Simulation summary

CaVGe3 (P63/mmc) by r²SCAN + SOC → magnetocrystalline anisotropy constant 0.017 MJ/m³, E_MAE 0.0097 meV per magnetic atom
a-HfO (atomic ratio Hf:O = 33.3:66.7), Rh on the Hf site (Rh_Hf), mean of the individual site values by DFT-HSE06 (remark: this method failed its lab check; a learned potential made the glass) → effective correlation energy U for charge state -1 1.36 eV, effective correlation energy U for charge state -2 0.74 eV